Computed values

B1 Co2 Er1 Fe2 [Cmm2, #35]; DFT-PBE; lattice constant a 5.050 Å; lattice constant b 8.576 Å; lattice constant c 6.938 Å
Ga1 Lu2 Pt8 Sb1 [R3m, #160], under 20 GPa; DFT-PBEsol; lattice constant a 5.141 Å; lattice constant c 25.26 Å; density 18.11 g/cm³; mean distance to the nearest neighbour 2.679 Å; shortest distance from Ga to its first shell of neighbours 2.826 Å; longest distance from Ga to its first shell of neighbours 2.826 Å
O6 Pb1 Sn1 Ti2 [P4/mmm, #123], under 3 GPa; DFT-PBEsol; lattice constant a 3.888 Å; lattice constant c 7.774 Å; density 7.316 g/cm³; mean distance to the nearest neighbour 2.101 Å; shortest distance from Sn to its first shell of neighbours 2.735 Å; longest distance from Sn to its first shell of neighbours 2.749 Å
Cr1 Mo1 O6 [P4/mmm, #123]; DFT-PBE; lattice constant a 5.245 Å; lattice constant c 3.739 Å; density 3.938 g/cm³; mean distance to the nearest neighbour 1.830 Å
GeSiO4 [P21212], +1.2% biaxial strain in the (100) plane; DFT-PBEsol; lattice constant a 4.160 Å; lattice constant b 4.701 Å; lattice constant c 5.267 Å; density 5.311 g/cm³; mean distance to the nearest neighbour 1.816 Å; shortest distance from O to its first shell of neighbours 1.789 Å
Cu3VO4 [I-42m], at 2 GPa; DFT-PBE; lattice constant a 4.567 Å; lattice constant c 8.998 Å; density 5.407 g/cm³; mean distance to the nearest neighbour 1.874 Å; shortest distance from O to its first shell of neighbours 1.775 Å; longest distance from O to its first shell of neighbours 1.775 Å
Ga1 In2 N3 [Cm, #8]; DFT-PBEsol; lattice constant a 12.61 Å; lattice constant b 3.404 Å; lattice constant c 8.109 Å; density 6.739 g/cm³; mean distance to the nearest neighbour 2.032 Å; β of the conventional cell 104.8 °
ordered NaTa₀.₅Nb₀.₅O₃ [R3, #146], +1% biaxial strain parallel to (0001); DFT-PBE; lattice constant a 5.430 Å; lattice constant c 15.79 Å; density 5.137 g/cm³; mean distance to the nearest neighbour 2.014 Å; shortest distance from Nb to its first shell of neighbours 1.913 Å; longest distance from Nb to its first shell of neighbours 2.142 Å
chalcopyrite CuInSe₂, -0.75% biaxial strain parallel to (001); DFT-PBEsol; lattice constant a 5.719 Å; lattice constant c 11.71 Å; density 5.830 g/cm³; mean distance to the nearest neighbour 2.445 Å; shortest distance from Se to its first shell of neighbours 2.389 Å; longest distance from Se to its first shell of neighbours 2.615 Å; vs expt.: unstrained CuInSe2 (chalcopyrite, I-42d): a = 5.8, c = 11.5 Å, density = 5.65 g/cm³
B20 NiSi, uniaxially strained by +2.4% along [111]; DFT-PBEsol; lattice constant a 4.482 Å; density 6.407 g/cm³; mean distance to the nearest neighbour 2.348 Å; shortest distance from Si to its first shell of neighbours 2.337 Å; longest distance from Si to its first shell of neighbours 2.444 Å; mean transverse strain -0.773 %; vs expt.: unstrained NiSi (Pnma): density = 5.927 g/cm³ (X-ray)
F4 Na1 Y1 [R-3m, #166]; DFT-PBE; lattice constant a 3.942 Å; lattice constant c 19.15 Å; density 3.632 g/cm³; mean distance to the nearest neighbour 2.271 Å; shortest distance from Y to its first shell of neighbours 2.151 Å; longest distance from Y to its first shell of neighbours 2.334 Å; vs expt.: F4 Na1 Y1 (β, fluorite structure, Fm-3m): density = 3.87 g/cm³ (298 K)
Ta [Im-3m]; DFT (r2SCAN); lattice constant a 3.308 Å; density 16.60 g/cm³; mean distance to the nearest neighbour 2.865 Å; vs expt.: a = 3.3 Å (cubic), density = 16654 kg/m³ (bcc, 293 K)
Al2 Co9 Ni1 [P-3m1, #164], under 2.5 GPa; DFT-PBEsol; lattice constant a 3.918 Å; lattice constant c 9.626 Å; density 8.347 g/cm³; mean distance to the nearest neighbour 2.375 Å
NbSe2 [R3m], at 8 GPa; PBE+D3(BJ); lattice constant a 3.322 Å; lattice constant c 17.67 Å; density 7.398 g/cm³; mean distance to the nearest neighbour 2.557 Å; mean distance from the Se site to its 3 nearest neighbours 2.558 Å; vs expt.: NbSe2 (3R, R3m) at ambient pressure: a = 3.45, c = 18.88 Å (phase reported at Nb excess x about 0.11); NbSe2 (P63/mmc) at ambient pressure: density = 6.25 g/cm³
AgCu2Sn [Pm], +0.8% uniaxial strain along [010]; DFT (LDA); lattice constant a 4.786 Å; lattice constant b 4.357 Å; lattice constant c 5.698 Å; density 9.887 g/cm³; mean distance to the nearest neighbour 2.632 Å; shortest distance from Cu to its first shell of neighbours 2.563 Å
B2 RhAl [Pm-3m, #221], under 10 GPa; DFT-PBEsol; lattice constant a 2.930 Å; density 8.572 g/cm³; mean distance to the nearest neighbour 2.538 Å; shortest distance from Rh to its first shell of neighbours 2.538 Å; longest distance from Rh to its first shell of neighbours 2.538 Å; change in volume -4.173 %; vs expt.: RhAl (B2, Pm-3m) at ambient pressure: a = 2.981 Å; RhAl (Pm-3m) at ambient pressure: density = 8.1 g/cm³ (X-ray)